DFT results

Calculations on HfTiS₂Se₂ in #164 (ε_biax = +0.5% in the (0001) plane) with DFT (LDA) yield a density of states within about 0.2 eV of the Fermi level of 0.247 states/eV per atom.

Calculations on Rh₅Al₃ in #65 (ε_biax = +1% in the (010) plane) with DFT-HSE06 yield a density of states within about 0.2 eV of the Fermi level of 0.326 states/eV per atom, an energy relative to the unstrained cell of 3.312 meV/atom and a mean in-plane stress, positive in tension of 3.808 GPa.

With HSE06+D3, we obtain for C₁₀H₄N₂S₂ in #2 (ε_biax = +1% in the (010) plane) a calculated band gap of 2.7 eV.

With PET-OMAD-S (machine-learned potential), we obtain for LaCuZn2Si in Imm2 (remark: without LO-TO splitting) a highest zone-center phonon frequency of 300 cm-1.

With DFT-r2SCAN, we obtain for HfMn₂Cu₃ in #123 a density of states within about 0.4 eV of the Fermi level of 0.678 states/eV per atom, a spin polarisation near the Fermi level of 7.36 % and a largest spin moment on one atom of 4.091 μB.

Calculations on CdPtF₆ in #163 with DFT-r2SCAN yield a density of 6.371 g/cm³, a mean distance to the nearest neighbour of 1.980 Å, a lattice constant a of 5.076 Å, a lattice constant c of 9.848 Å and a mean distance from the Cd site to its 6 nearest neighbours of 2.232 Å. Measurements on CdPtF6 (LiSbF6 type, R-3) find a density of 6.28 g/cm³ (powder).

With r²SCAN+D3(BJ), we obtain for C₆H₁₀O₆ in #5 (remark: doubtful) a hole mass (harmonic mean over directions) of 3.373 m_e.

With DFT-PBEsol, we obtain for Sn₆H₁₂N₃OP in #160 (remark: doubtful: it includes the strain energy of another functional's geometry) a formation energy of 0.2 eV/atom.